Q: What does optB88-vdW give for a (110) film of Nb5Pd4As4 (about 7 Å thick, with Ni for the outermost Pd)?
A: The WF is 4.46 eV.

Q: What does hybrid DFT (HSE06) give for a (10-10) slab of CaZnGe [P-62m] (11.9 Å film)?
A: The WF is 2.73 eV.

Q: What does DFT (PBEsol) give for a (11-20) slab of LaAlSi2 [P-3m1] (6.2 Å film)?
A: The WF is 3.88 eV.

Q: What does r2SCAN+rVV10 give for the (11-20) surface of Cr2RhN [R3m] (5.4 Å film) (remark: doubtful)?
A: The WF is 4.43 eV.

Q: What does SCAN+rVV10 give for the (100) surface of ZrMoN [P4/nmm] (6.4 Å film)?
A: The WF is 3.41 eV.

Task: estimate the DFT (PBEsol) result for a slab model of the (0001) surface of V3Ru2Fe2 (about 12 Å thick (on the ordered crystal's own axes), with Ni for the outermost Fe).
Answer: WF 4.44 eV

Task: estimate the DFT (r2SCAN) result for a (010) slab of TiMo3 [Immm] (6.6 Å film).
Answer: WF 4.73 eV

Q: What does vdW-DF3-opt1 give for the (11-20) surface of MgB [R-3m] (6.2 Å film)?
A: The WF is 4.21 eV.

Task: estimate the vdW-DF3-opt1 result for a (11-20) slab of HfTiPd4Al2 [P-6m2] (10.6 Å film).
Answer: WF 4.65 eV

Task: estimate the r2SCAN+rVV10 result for the (110) surface of NbNiSn [F-43m] (12.6 Å film).
Answer: WF 4.67 eV

Task: estimate the HISS result for a (110) slab of V3CoNi2 [P4/mmm] (8.9 Å film).
Answer: WF 4.19 eV

Q: What does DFT (PBEsol) give for a (001) slab of NiCu8 [I4/mmm] (3.6 Å film)?
A: The WF is 4.88 eV.

Q: What does MS-B86bl give for a (10-11) film of IrRh2In4 (about 8 Å thick (on the ordered crystal's own axes), with Pb for the outermost In)?
A: The WF is 4.10 eV.

Task: estimate the rMS-RPBEl result for a neutral missing Sn atom (VSn) in a sheet of MgSnAt4 (36-atom cell).
Answer: WF 5.35 eV

Q: What does vdW-DF3-opt1 give for the (110) surface of fluorite-type PtSn2 [Fm-3m] (6.8 Å film)?
A: The WF is 4.59 eV.

Task: estimate the DFT (r2SCAN) result for a (0001) slab of hcp Sn (21.3 Å film).
Answer: WF 4.03 eV
Measurements on Sn (I41/amd) find a work function of 4.38 eV (clean surface in vacuum).

Task: estimate the r2SCAN+D3(BJ) result for a 2D sheet of NbNiTe5 [Cmcm] (2 layers).
Answer: WF 4.86 eV

Q: What does HISS give for the (110) surface of Fe2Ir5Ni2 [C2/m] (10.6 Å film) (remark: not the ground state)?
A: The WF is 4.63 eV.

Q: What does DFT-LDA give for a (10-10) slab of Y2ZrN3 [P-3m1] (11.6 Å film)?
A: The WF is 3.57 eV.

Task: estimate the DFT-LDA result for a (001) slab of MnFe2Pt8 [C2/m] (11.8 Å film).
Answer: WF 5.11 eV

Task: estimate the SG4 result for the (100) surface of ScRhAu2 [I-4m2] (8.1 Å film).
Answer: WF 4.11 eV

Task: estimate the DFT (PBEsol) result for a (010) slab of TaNbN [P21/m] (4.6 Å film).
Answer: WF 3.59 eV

Task: estimate the DFT (r2SCAN) result for a (11-20) slab of Pd2In3 [P-3m1] (9.1 Å film).
Answer: WF 4.40 eV

Task: estimate the DFT (r2SCAN) result for a (101) slab of Nb5WMn4 [P4/mmm] (12.0 Å film).
Answer: WF 3.96 eV

Task: estimate the vdW-DF-C09 result for a (100) slab of Pd3Se2 [Cmcm] (5.4 Å film).
Answer: WF 5.05 eV

Task: estimate the hybrid DFT (HSE06) result for the (110) surface of TiAu3Zn2 [P4/mmm] (8.6 Å film).
Answer: WF 4.47 eV

Task: estimate the DFT (PBEsol) result for a (001) slab of Pt6Ni5P [Immm] (5.7 Å film).
Answer: WF 5.35 eV

Q: What does HSEsol give for a (10-10) slab of RuCo3 [P-3m1] (4.4 Å film)?
A: The WF is 4.71 eV.

Q: What does rVV10 give for a 2D sheet of beta-TcCl3 (1 layer)?
A: The WF is 5.54 eV.

Q: What does BEEF-vdW give for the (110) surface of Mg3Sc4Ru [P4/mmm] (4.5 Å film)?
A: The WF is 3.52 eV.

Q: What does HISS+SOC give for a (110) slab of MgNbOsGa [F-43m] (15.5 Å film) (remark: doubtful)?
A: The WF is 4.34 eV.

Q: What does DFT (PBEsol) give for a (010) slab of Au2Zn2Al [Cmc21] (13.7 Å film)?
A: The WF is 4.50 eV.